{"formula": "Au3AgCu4Sn4", "sg": "Amm2", "xc": "SevenNet-l3i5 (machine-learned potential)", "formation energy per atom [eV per atom]": -0.06}
{"formula": "tetragonal ordered CdS0.25Te0.75", "sg": "P-4m2, tetragonal", "xc": "PET-MAD-S 1.6 (machine-learned potential)", "formation energy per atom [eV per atom]": -0.62}
{"formula": "trigonal SnZrWTe6", "sg": "P3m1, trigonal", "xc": "rev-vdW-DF2", "formation energy per atom [eV per atom]": -0.22}
{"formula": "TiVO4", "sg": "Cmmm", "xc": "DFT-PBE", "remark": "doubtful: it includes the strain energy of another functional's geometry", "formation energy per atom [eV per atom]": -2.71}
{"formula": "trigonal HfTe2 (hafnium ditelluride)", "sg": "P-3m1, trigonal", "xc": "PBE+D3(BJ)", "formation energy per atom [eV per atom]": -0.82}
{"formula": "tetragonal LiScZn4Ge4", "sg": "P4mm, tetragonal", "xc": "optB88-vdW", "formation energy per atom [eV per atom]": -0.09}
{"formula": "monoclinic Zr3Ge2SiN8", "sg": "Pm, monoclinic", "xc": "DFT (LDA)", "remark": "doubtful: it includes the strain energy of another functional's geometry", "formation energy per atom [eV per atom]": -1.09}
{"formula": "Al5P3As2", "sg": "R3m", "xc": "PET-MAD-S 1.6 (machine-learned potential)", "formation energy per atom [eV per atom]": -0.68}
{"formula": "tetragonal PbGe4", "sg": "I-4m2, tetragonal", "xc": "DFT-PBE", "formation energy per atom [eV per atom]": 0.14}
{"formula": "TiNiSi2", "sg": "P4/mmm", "xc": "DFT (r2SCAN)", "formation energy per atom [eV per atom]": -0.48}
{"formula": "tetragonal ordered Ge0.5Si2.5N4", "sg": "I-4, tetragonal", "xc": "MACE-MPA-0 (machine-learned potential)", "formation energy per atom [eV per atom]": -0.87}
{"formula": "cubic ZnCr2Te4", "sg": "Fd-3m, cubic", "xc": "PET-OMat-S (machine-learned potential)", "formation energy per atom [eV per atom]": -0.30}
{"formula": "tetragonal HfSnO4", "sg": "P-4m2, tetragonal", "xc": "LAK", "remark": "doubtful: it includes the strain energy of another functional's geometry", "formation energy per atom [eV per atom]": -2.86}
{"formula": "trigonal HfTaN2", "sg": "P-3m1, trigonal", "xc": "DFT (r2SCAN)", "remark": "doubtful: it includes the strain energy of another functional's geometry", "formation energy per atom [eV per atom]": -1.21}
{"formula": "rhombohedral AsAlNP", "sg": "R3m, rhombohedral", "xc": "DFT-PBE", "formation energy per atom [eV per atom]": 0.04}
{"formula": "rhombohedral NbSi6C5Ge2", "sg": "R3m, rhombohedral", "xc": "DFT-PBEsol", "formation energy per atom [eV per atom]": 0.12}
{"formula": "trigonal WHfSe4", "sg": "P3m1, trigonal", "xc": "DFT (LDA)", "remark": "doubtful: it includes the strain energy of another functional's geometry", "formation energy per atom [eV per atom]": -0.75}
{"formula": "monoclinic ordered InAs0.75Sb0.25", "sg": "Cm, monoclinic", "xc": "r²SCAN+D4", "formation energy per atom [eV per atom]": -0.31}
{"formula": "trigonal GaAl2N3", "sg": "P3m1, trigonal", "xc": "PET-OMAD-S (machine-learned potential)", "formation energy per atom [eV per atom]": -1.20}
{"formula": "trigonal Pt3SSe5", "sg": "P3m1, trigonal", "xc": "r²SCAN+rVV10", "remark": "doubtful: it includes the strain energy of another functional's geometry", "formation energy per atom [eV per atom]": -0.44}
{"formula": "TaWS4", "case": "isolated sheet", "xc": "PET-MAD-S 1.6 (machine-learned potential)", "formation energy per atom [eV per atom]": -1.08}
{"formula": "orthorhombic Li3TaNb2O9", "sg": "Cmmm, orthorhombic", "xc": "SevenNet-0 (machine-learned potential)", "formation energy per atom [eV per atom]": -2.45}
{"formula": "cubic Ni4MnAl3", "sg": "Im-3m, cubic", "xc": "DFT-PBE", "formation energy per atom [eV per atom]": -0.50}
{"formula": "tetragonal Y2InPb5", "sg": "I4/mmm, tetragonal", "xc": "MACE-MPA-0 (machine-learned potential)", "formation energy per atom [eV per atom]": -0.31}